Calculated properties

r2SCAN meta-GGA gives CaMg3In2 (C2/m) a single-crystal elastic constant C46 of 0.7 GPa.